r²SCAN+rVV10 gives one Sb atom on free-standing monolayer 1H-MoSe2 with two neighbouring empty Se columns (where it lands) a Bader charge of Sb of 0.02 e, a Hirshfeld moment of Sb of 0.02 μB, a net spin moment of 1 μB and a shortest Sb-Mo distance of 2.71 Å. DFT-r2SCAN gives Zn at the Σ9 (114)[1-10] symmetric tilt grain boundary in bcc Mo (one solute atom per 0.84 nm²) (remark: this method missed its lab check) a segregation energy from a substitutional site in bulk Mo (negative if bound) (most stable site) of -0.73 eV. DFT-r2SCAN predicts that an O atom (bonded to 1 In, 1 Ga and 2 Zn at 1.81 to 2.19 Å) in a-InGaZnO$_{4}$ obtained at a quenching rate of 3 K ps⁻¹ (defect-free, melt-quenched sample 8) (remark: such values missed their lab check; a learned potential made the glass; the sign means little, as η is near 1) has a quadrupole coupling C_Q of ¹⁷O of 2.66 MHz and a field-gradient asymmetry η of 0.99. ωB97M-V without VV10//ωB97X-D3(BJ) gives gaseous Zr(SMe)4 (name: tetrakis(methanethiolato)zirconium) a dipole moment of 0.04 D. optB88-vdW//r²SCAN+rVV10 gives the reaction [C2H5O]* + Ru(tmm)(CO)3 → [C2H5O]Ru(tmm)(CO)2* + CO (Ru(tmm)(CO)3 = tricarbonyl(trimethylenemethane)ruthenium) at a full inhibitor layer of ethanol (bound by EtOH + OH* → C2H5O* + H2O; 4.1 per nm²) on amorphous TiO2 with 4.1 OH per nm² (1.46 nm² cell) (remark: not checked against measurements; an unconfirmed saddle; one patch of a glass that a learned potential made) a transition-state energy (relative to the separated reactants) of 0.77 eV and an activation barrier (from the adsorbed state) of 1.62 eV. r²SCAN+rVV10 predicts that (Zn, Hf)-codoped w-AlN with Zn on 12.5% and Hf on 12.5% of cation sites (fully relaxed Al$_{36}$Zn$_{6}$Hf$_{6}$N$_{48}$ supercell, one special quasi-random structure) has a mean Born effective charge of N (perpendicular to c) of -2.63 e and a mean Born effective charge of N (along c) of -2.83 e. ωB97M-V//ωB97X-D3(BJ) predicts that gaseous Ta(CF3)Cl3 (name: trichloro(trifluoromethyl)tantalum) (remark: not checked against measurements) has an adiabatic ionization energy (the cation is rearranged) of 6.78 eV. PBEsol ΔSCF on r²SCAN+rVV10 geometries gives a surface F atom (bonded to 2 Hf; 0.4 Å below the adsorbate-free surface's top heavy atom; one of 2 alike) beside intact adsorbed aniline on fluorinated monoclinic HfO2(-111), with 18.3 F per nm² (coverage 0.76 per nm²) (remark: its lab check passed, but had no case like this; the surface is metastable, as it has a lower form; a bond of the surface opens) a core-level F 1s binding energy (from the vacuum level of the adsorbate-free surface, calibrated to one measured line) of 692.02 eV. DFT-PBEsol predicts that Ga solute substituting for Ir at the edge dislocation with Burgers vector 1/2⟨110⟩ in iridium (Fm$\bar{3}$m, No. 225) (slip vector 1/2⟨110⟩ on (111), line sense along ⟨112⟩, one defect per 9.4 Å of dislocation length) has a distance from Ga to its nearest atom (in the bulk) of 2.71 Å and a Löwdin charge of Ga (in the bulk) of -0.77 e. HSE06 on r²SCAN geometries gives a Ga atom (bonded to 5 O at 1.85 to 2.07 Å) in amorphous indium gallium zinc oxide with an atomic ratio of In:Ga:Zn = 3:2:1 (defect-free, melt-quenched sample 2) (remark: such values missed their lab check; a learned potential made the glass) a quadrupole coupling C_Q of ⁷¹Ga of 11.7 MHz. optB88-vdW//rev-vdW-DF2 gives CH$_{2}$CHC adsorbate on the aluminum-terminated (001) face of θ-CuAl$_{2}$ (remark: the same calculation in rev-vdW-DF2 missed its lab check) a formation energy (against CH4(g) and H2(g)) of 2.89 eV. ωB97X-D3(BJ) predicts that gaseous TMDSO⁺ (doublet, cation of: 1,1,3,3-tetramethyldisiloxane) has a zero-point energy of 4.578 eV. DFT-r2SCAN gives a C dopant on an O site in monoclinic gallia (charge -2, on the O site with 4 Ga at 1.87 to 2.07 Å, atom: Ga with 1 C at 1.92 Å and 5 O at 1.97 to 2.32 Å, 1.9 Å from the defect) a Bader charge of Ga (ground state) of 1.76 e and a change in the Bader charge of Ga (from the perfect crystal) of -0.24 e. DFT-r2SCAN predicts that Zn-W co-doped h-BN-like AlN (25% Zn, 8.33% W of cation sites), constrained to be planar (fully relaxed Al$_{32}$Zn$_{12}$W$_{4}$N$_{48}$ supercell, one special quasi-random structure) (remark: the same calculation in HSE06 missed its lab check; a structure wasn't relaxed in its final electronic state; an electronic state is unsure; a structure has almost no gap, so the k-mesh may be too coarse) has a calculated band gap (counting any defect levels) of 0.00 eV. transition-state theory with Eckart tunneling on r²SCAN-D4//ωB97X-D3(BJ) predicts that the gas-phase reaction MoF6 + cyclo[NHSiH2NHSiH2] → Mo(NHSiH2NHSiH2F)F5 (second reactant: a molecular model of a silazane ring of two Si; surface modeled: silicon nitride) (remark: not checked against measurements; a structure keeps a stray imaginary mode; overstated, as the saddle lies below the reactants) has a log10 of the rate constant in cm³ molecule⁻¹ s⁻¹ (100 °C, high-pressure limit) of -13.6, a log10 of the rate constant in cm³ molecule⁻¹ s⁻¹ (200 °C, high-pressure limit) of -14.0, a log10 of the rate constant in cm³ molecule⁻¹ s⁻¹ (300 °C, high-pressure limit) of -14.2 and a log10 of the rate constant in cm³ molecule⁻¹ s⁻¹ (400 °C, high-pressure limit) of -14.3. harmonic transition-state theory on r²SCAN+rVV10//rev-vdW-DF2 gives the CoSi(100) surface reaction H$_{2}$O(ad) + O(ad) → 2 OH(ad) (Co/Si termination) (remark: the same calculation in rev-vdW-DF2 missed its lab check on barriers; the energy of spin polarization is rev-vdW-DF2's; a lower minimum lies just before the saddle; the slab's lower magnetic state isn't used) a log10 of the forward rate constant in s⁻¹ (200 °C, per site at unit coverages) of 12.2, a log10 of the forward rate constant in s⁻¹ (300 °C, per site at unit coverages) of 12.2 and a log10 of the forward rate constant in s⁻¹ (400 °C, per site at unit coverages) of 12.1. DD-RSH-CAM predicts that Gd on Al's site in wurtzite AlN (P63mc) has a zero phonon line (electron capture at charge +1) of 5.52 eV, a relaxation energy (electron capture at charge +1) of 0.81 eV, a mean phonon energy (electron capture at charge +1) of 73 meV, a lower bound on the Huang Rhys factor (electron capture at charge +1) of 11.1, a classical barrier to nonradiative capture (electron capture at charge +1) of 6.85 eV and an emission peak if radiative (electron capture at charge +1) of 4.71 eV. DFT-r2SCAN predicts that an O atom (bonded to 1 In and 3 Zn; 3.20 Å from the defect) at an O vacancy holding two H (charge 0; as two H on metals; the missing O was bonded to 3 In and 1 Zn; nearest metals In at 2.1 Å, Zn at 2.1 Å, In at 2.2 Å, In at 2.6 Å and Zn at 2.9 Å) in amorphous In-Zn oxide (In:Zn = 1:3) (remark: not checked against measurements; a learned potential made the glass; with the core hole its sign may differ) has an initial-state O 1s binding-energy shift (relative to its element's mean in the defect-free film) of 0.26 eV and an initial-state O 1s binding-energy shift (relative to the same atom without the defect) of 0.07 eV. DFT-HSE06 gives interstitial H in amorphous In-Ga-Zn oxide (In:Ga:Zn = 1:2:1) (171-atom sample no. 2) (remark: a learned potential made the glass; not checked against measurements; the RPA puts such levels lower in energy) a transition level below conduction band (+1/-1, between each charge's most stable site, counting only the hydride at -1) of -0.80 eV and a transition level below conduction band (+1/-1, between each charge's most stable site) of -0.46 eV. CCSD(T)//PBE0-D3(BJ) predicts that the gas-phase reaction Ge(iPr)Cl3 → GeHCl3 + propene (remark: not checked against measurements) has a reaction enthalpy at 298 K of 134.9 kJ/mol. rev-vdW-DF2 gives an ordered monolayer of the alkyne C10H18 (R-C≡CH → RCC* + ½ H2, R = octyl) on unfunctionalized TiN(100) (packing density 3.2 molecules/nm², 2 per supercell) (remark: not checked against measurements) a reaction energy per molecule (from the uncoated surface and the gas, negative if favourable) of -0.87 eV, a reaction energy per area (from the uncoated surface and the gas, negative if favourable) of -2.8 eV/nm² and a work function of the uncoated surface of 3.19 eV. ωB97M-V/C-PCM//B3LYP-D4 predicts that Si(OH)$_{2}$(OSiH$_{3}$)(CH$_{2}$NH$_{2}$) + H$_{2}$O → Si(OH)$_{3}$(CH$_{2}$NH$_{2}$) + SiH$_{3}$(OH) (in water) (1 M undissociated species in pure water, implicit solvent only) (remark: checked against only a few measurements) has a Gibbs energy of reaction at 25 °C of -32.8 kJ/mol. r²SCAN + a Boltzmann size-effect model gives ZrAu$_{3}$ (Pmmn, No. 59) ((100) top surface, in-plane current perpendicular to [001], single crystal, fully diffuse surfaces, setting with a < b) (remark: not checked against measurements; its bulk resistivity comes from a calculation that missed its lab check) a square-wire resistivity at 295 K (5 nm wide) of 36.6 μΩ cm, a square-wire resistivity at 295 K (10 nm wide) of 28.1 μΩ cm and a square-wire resistivity at 295 K (20 nm wide) of 23.8 μΩ cm. DFT-r2SCAN predicts that a vacancy of W in 2H-WS2 (P63/mmc) (2H polytype, at the measured lattice, charge 0) (remark: such values missed their lab check, which had only other elements) has an initial-state S 2p binding-energy shift from the perfect crystal (mean over 5 atoms 2.4 Å from the defect's centre, the lower in value of 2 sorts there) of -0.73 eV, an initial-state S 2p binding-energy shift from the perfect crystal (one atom 2.4 Å from the defect's centre, the higher in value of 2 sorts there) of -0.69 eV, an initial-state W 4f binding-energy shift from the perfect crystal (mean over 6 atoms 3.2 Å from the defect's centre) of 0.25 eV and an initial-state S 2p binding-energy shift from the perfect crystal (mean over 4 atoms 3.9 Å from the defect's centre) of 0.11 eV. LDA on r²SCAN geometries gives 1/6[11$\bar{2}$](111) slip in aluminium arsenide (F$\bar{4}$3m, No. 216) (glide-set plane, n-type with a carrier density of 2×10²⁰ cm^-3) (remark: not checked against measurements) a unstable stacking fault energy (relaxed only along the normal) of 1335 mJ/m² and a fault energy after the whole slip (relaxed only along the normal) of 25.3 mJ/m². HSE06+D3(BJ) predicts that the oxygen dangling bond (two aluminum neighbors) with added hydrogen close to the interface of amorphous Al$_{2}$O$_{3}$ on single-layer MoS$_{2}$ (a-Al$_{2}$O$_{3}$ side of interface 2, d = 2.0 Å) (remark: one site in one model) has a net spin moment (charge state 0) of 0.00 μB. r²SCAN + T-matrix and Boltzmann transport predicts that a Mo dopant on a B site in cubic boron monoarsenide (defect charge +1, spin moment 2 μ$_{B}$, concentration 1·10²⁰ cm⁻³, neglecting scattering by free electrons and holes) (remark: this method missed its lab check on dopants that give free carriers; leaves out scattering by the defect's spin or reorientation) has a mean phonon-defect scattering rate (1.5 THz) of 1.6 ns⁻¹, a mean phonon-defect scattering rate (2 THz) of 11 ns⁻¹, a mean phonon-defect scattering rate (3 THz) of 140 ns⁻¹, a mean phonon-defect scattering rate (4 THz) of 100 ns⁻¹, a mean phonon-defect scattering rate (6 THz) of 81 ns⁻¹ and a mean phonon-defect scattering rate (8 THz) of 50 ns⁻¹. rev-vdW-DF2 predicts that CH$_{3}$CH$_{2}$CH$_{3}$(ads) on TiSi(210) (Si-term., b < c < a) has a zero-point energy change on adsorption of 0.01 eV, a net Bader charge on the adsorbate of -0.05 e, a work function change on adsorption (one adsorbate per 0.97 nm²) of -0.42 eV and a highest harmonic wavenumber of the adsorbate of 3006 cm-1. BEEF-vdW on rescaled rev-vdW-DF2 geometries predicts that a substitutional Pt impurity at a lattice site 2.1 Å beneath the (111) surface of Cu (remark: the same calculation in rev-vdW-DF2 missed its lab check on pure metals) has a substitution energy (Pt taken from solid Pt, Cu returned to solid Cu) of -0.49 eV and a segregation energy (from the like site 4.1 Å deep, negative if this site is favored) of 0.11 eV. r²SCAN+rVV10 predicts that a single Mo adatom at a close-packed step of fcc Co(100) (remark: this method missed its lab check on barriers; the adatom is metastable, as it's lower once it enters or rearranges the surface) has a hopping barrier on the upper terrace of 0.395 eV, a hopping barrier along the step's foot of 0.330 eV, a barrier for descending the step by a hop, from its upper edge of 0.607 eV, a Ehrlich-Schwoebel barrier by a hop (descent saddle less terrace saddle) of 0.276 eV, a barrier for descending the step by exchange, from its upper edge of 0.402 eV and a Ehrlich-Schwoebel barrier by exchange (descent saddle less terrace saddle) of 0.071 eV. RPBE on rescaled r²SCAN geometries gives N trapped at a vacancy in Hf (P63/mmc) (N next to 5 Hf, including the vacancy's formation, N taken from N2 gas) (remark: not checked against measurements; a site further from the vacancy may bind it more) a solution energy (without zero-point energy) of -0.75 eV and a solution energy (with zero-point energy from r2SCAN) of -0.73 eV. DFT-PBEsol predicts that Al$_{3}$Sc in amorphous form (formed by rapid cooling of the melt) (remark: a learned potential made the glass) has a shortest distance from Sc to the nearest Sc of 2.98 Å, a shortest distance from Sc to the nearest Al of 2.65 Å and a shortest distance from Al to the nearest Al of 2.50 Å.